First-principles data

the reactant complex of the gas-phase insertion NbH3Cp2 + SiCl2 → NbH2(SiHCl2)Cp2 (singlet) was studied in ωB97X-D3(BJ), where its length of the Nb–H bond that is cleaved in the reaction equals 1.81 Å, its Nb-H Mayer bond order (bond broken by the reaction) equals 0.54, its Nb–Si distance (bond formed in the reaction) equals 3.42 Å, its bond order (Mayer) of the Nb–Si bond formed on going from reactants to products equals 0.29, its Si–H distance (bond formed in the reaction) equals 1.69 Å and its bond order (Mayer) of the Si–H bond formed on going from reactants to products equals 0.41.